Compound & Symmetry & Method & Result \\
\hline
Al5P2As3 & R3m & r2SCAN meta-GGA & crystallographic density D$_{x}$ 3.194 g cm⁻³; average nearest-neighbor distance 2.406 angstrom; a 3.958 angstrom; unit cell dimension c 48.48 angstrom; mean distance d$_{avg}$ of the 4 nearest atoms from the Al site 2.424 angstrom \\
Ba3SrN4Cl2 & P1 & r2SCAN meta-GGA & crystallographic density D$_{x}$ 4.585 g cm⁻³; average nearest-neighbor distance 2.149 angstrom; a 4.247 angstrom; lattice parameter b 7.106 angstrom; unit cell dimension c 7.973 angstrom; mean distance d$_{avg}$ of the 6 nearest atoms from the Cl site 3.269 angstrom \\
CuTe$_{2}$S & Cm & r2SCAN meta-GGA & crystallographic density D$_{x}$ 5.922 g cm⁻³; average nearest-neighbor distance 2.404 angstrom; a 8.063 angstrom; lattice parameter b 3.661 angstrom; unit cell dimension c 7.069 angstrom; β (conventional cell) 109.4 degrees \\
TiBiS$_{2}$ & P$\bar{6}$m2 & r2SCAN meta-GGA & crystallographic density D$_{x}$ 6.076 g cm⁻³; average nearest-neighbor distance 2.554 angstrom; a 3.440 angstrom; unit cell dimension c 8.561 angstrom; mean distance d$_{avg}$ of the 3 nearest atoms from the S site 2.464 angstrom \\